Computed values

## MnCo3Al2 in P-3m1
LDA results
density of states N(E) averaged over approximately E_F ± 0.4 eV: 0.673 states/eV per atom
spin polarization near the Fermi level: 51.37 %
largest on-site spin moment: 2.634 Bohr magnetons

## rock-salt InP in Fm-3m, Ag substituting for In (AgIn), 3.7% Ag doping
r²SCAN results
remark: doubtful
density of states N(E) averaged over approximately E_F ± 0.4 eV: 0.388 states/eV per atom

## Ca1 Sr11 in P4/mmm, neutral Sr self-interstitial (Sr_i), 24-atom host supercell
GGA-PBEsol results
density of states N(E) averaged over approximately E_F ± 0.4 eV: 1.319 states/eV per atom

## Sc2 Te1 in I4/mmm
HSE06 results
density of states N(E) averaged over approximately E_F ± 0.4 eV: 0.686 states/eV per atom

## ordered TiW0.5Mo0.5S4 in Pmm2
optB88-vdW results
density of states N(E) averaged over approximately E_F ± 0.4 eV: 0.559 states/eV per atom

## NiZn6 in Cmcm, Al substituting for Zn (next to 2 Ni and 7 Zn), 1 in 24
r²SCAN results
density of states N(E) averaged over approximately E_F ± 0.4 eV: 0.249 states/eV per atom

## N1 Ti1 V3 in P4/mmm
HISS results
density of states N(E) averaged over approximately E_F ± 0.4 eV: 0.387 states/eV per atom

## Ga1 Pt4 Sn1 in P4/mmm, Zn substituting for Ga (ZnGa), 1 in every 4 substituted
GGA-PBEsol results
density of states N(E) averaged over approximately E_F ± 0.4 eV: 0.363 states/eV per atom

## Hf3Ti2VN6 in P3m1, neutral Ti vacancy (site 2 of 2), 48-atom cell
r²SCAN results
remark: doubtful: the cells may differ in a second way, such as a distortion that only some of them made, so their differences needn't come from the stated change
density of states N(E) averaged over approximately E_F ± 0.4 eV: 0.363 states/eV per atom

## Ca2 Ge4 Nb1 Pt3 in C222, In substituting for Ge (InGe) (site 3 of 3), 1 in every 12 substituted
r²SCAN results
density of states N(E) averaged over approximately E_F ± 0.4 eV: 0.441 states/eV per atom

## C2 Nb1 V2 in R-3m, neutral C vacancy defect (Va_C), 35-atom host supercell
GGA-PBEsol results
density of states N(E) averaged over approximately E_F ± 0.4 eV: 0.527 states/eV per atom

## Be15 Cu16 Fe1 in Fm-3m
GGA-PBEsol results
density of states N(E) averaged over approximately E_F ± 0.4 eV: 0.324 states/eV per atom
spin polarization near the Fermi level: -20.66 %
largest on-site spin moment: 1.750 Bohr magnetons

## Sb5 Se1 Y6 in C2/m, neutral N in an interstitial position (N_i), 36-atom host supercell
r²SCAN results
density of states N(E) averaged over approximately E_F ± 0.4 eV: 0.182 states/eV per atom

## Al3 Ti1 in I4/mmm
LDA results
density of states N(E) averaged over approximately E_F ± 0.4 eV: 0.388 states/eV per atom

## Ce2 Cu2 Mg1 in P4/mbm
r²SCAN results
density of states N(E) averaged over approximately E_F ± 0.4 eV: 1.280 states/eV per atom
spin polarization near the Fermi level: 40.28 %
largest on-site spin moment: 0.846 Bohr magnetons

## Ir3NiSi2 in P-4m2, neutral Ir vacancy (site 3 of 3), 24-atom cell
HSE06 results
density of states N(E) averaged over approximately E_F ± 0.4 eV: 0.428 states/eV per atom

## Ge1 Sn1 Te3, two-dimensional (2D) nanosheet
HSE06 results
remark: doubtful: the average over energy may be far from the value at the Fermi level itself, and can even change the other way
density of states N(E) averaged over approximately E_F ± 0.4 eV: 0.329 states/eV per atom

## C5 Ta3 Ti1 V1 in I4mm, neutral C vacancy defect (Va_C) (next to 5 Ta and 1 Ti), 50-atom host supercell
GGA-PBEsol results
density of states N(E) averaged over approximately E_F ± 0.4 eV: 0.396 states/eV per atom

## AlB2-type HfB2, Ni substituting for Hf (NiHf), 1 in every 8 substituted
GGA-PBEsol results
density of states N(E) averaged over approximately E_F ± 0.4 eV: 0.198 states/eV per atom

## SnHfNb2S8 in P2/m
v2-sregTM results
density of states N(E) averaged over approximately E_F ± 0.4 eV: 0.435 states/eV per atom

## BaTiBi3 in P63/mmc, Ca substituting for Ba, 1 in 6
HSE06 results
density of states N(E) averaged over approximately E_F ± 0.4 eV: 0.491 states/eV per atom

## Al3 Ni2 Ta1 in P4/mmm, neutral Al self-interstitial (Al_i), 24-atom host supercell
BEEF-vdW results
remark: doubtful: a label or description may not fit the structure that was computed
density of states N(E) averaged over approximately E_F ± 0.4 eV: 0.316 states/eV per atom

## ordered Zr6IrTe1.5Se0.5 in P-6
r²SCAN results
density of states N(E) averaged over approximately E_F ± 0.4 eV: 0.627 states/eV per atom
excess enthalpy over a mechanical mixture of P-62m Zr6IrTe2 and P-62m Zr6IrSe2: 5.532 meV per atom

## Pd7Ag in Fm-3m, neutral Ag-on-Pd antisite (next to 2 Ag and 10 Pd), 32-atom cell
MS1 results
density of states N(E) averaged over approximately E_F ± 0.4 eV: 1.283 states/eV per atom

## ZrNb2Al in P4/mmm, Sn substituting for Al, 1 in 8
TASK results
density of states N(E) averaged over approximately E_F ± 0.4 eV: 0.815 states/eV per atom

## Ag6Cu in I4/mmm, neutral Cu-on-Ag antisite (site 2 of 3), 35-atom cell
SOGGA11 results
density of states N(E) averaged over approximately E_F ± 0.4 eV: 0.278 states/eV per atom

## Y3Al4Ge2 in P31m, neutral N interstitial, 27-atom cell
GGA-PBEsol results
density of states N(E) averaged over approximately E_F ± 0.4 eV: 0.371 states/eV per atom

## Rh2 Y1 Zn3 in P6/mmm, Li substituting for Zn (LiZn), 1 in every 18 substituted
WC results
density of states N(E) averaged over approximately E_F ± 0.4 eV: 0.663 states/eV per atom

## PbSi3 in P-4m2, Al substituting for Pb, 1 in 8
optB88-vdW results
density of states N(E) averaged over approximately E_F ± 0.4 eV: 0.210 states/eV per atom

## Sc3ZrO in Pm-3m, neutral Sc interstitial, 35-atom cell
HSE06 results
density of states N(E) averaged over approximately E_F ± 0.4 eV: 0.849 states/eV per atom

## Mo1 Nb2 Ru1 in Fm-3m, W substituting for Mo (WMo), 1 in every 8 substituted
r2SCAN+rVV10 results
density of states N(E) averaged over approximately E_F ± 0.4 eV: 0.451 states/eV per atom

## La4 P2 Sb1 Se1 in P2/m, neutral O in an interstitial position (O_i), 32-atom host supercell
r²SCAN results
density of states N(E) averaged over approximately E_F ± 0.4 eV: 0.207 states/eV per atom